Computed values

| Formula | Space group | Case | Theory | Remark | Result |
|---|---|---|---|---|---|
| rhombohedral MgCu2Zn4 | R-3m, #166 | (10-11) surface plane, t_film = 10.8 Å | WC | doubtful: the cells may differ in a second way, such as a distortion that only some of them made, so their differences needn't come from the stated change | electron work function 3.88 eV |
| tetragonal Ru2Ge3 | P-4c2, #116 | Mg atom occupying a Ru lattice site (site 1 of 3), 1 out of 16 | SevenNet-l3i5+D3(BJ) (machine-learned potential) | - | substitutional energy 1.08 eV |